Calculated properties

TiIrSi (P-62m), 193Ir Mössbauer spectrum by r2SCAN → Mössbauer quadrupole splitting of iridium 0.59 mm/s, electric field gradient (EFG) V$_{zz}$ at iridium nuclei 3.73 ×10²¹ V/m², Ir quadrupolar asymmetry parameter η$_{Q}$ 0.32
Mg2Ir2Ge (C2/c), 193Ir Mössbauer spectrum by r2SCAN → Mössbauer quadrupole splitting of iridium -4.51 mm/s, electric field gradient (EFG) V$_{zz}$ at iridium nuclei -28.8 ×10²¹ V/m², Ir quadrupolar asymmetry parameter η$_{Q}$ 0.31
AuLa$_{4}$Te$_{2}$Se (P2/m), Mössbauer signal from 197Au nuclei by r²SCAN+rVV10 → Mössbauer quadrupole splitting of gold -3.14 mm/s, electric field gradient (EFG) V$_{zz}$ at gold nuclei -27.0 ×10²¹ V/m², Au quadrupolar asymmetry parameter η$_{Q}$ 0.77
Sc3PtAuIn3 (P-6), 197Au Mössbauer spectrum by r2SCAN → Mössbauer quadrupole splitting of gold 1.40 mm/s, electric field gradient (EFG) V$_{zz}$ at gold nuclei 13.2 ×10²¹ V/m², Au quadrupolar asymmetry parameter η$_{Q}$ 0.00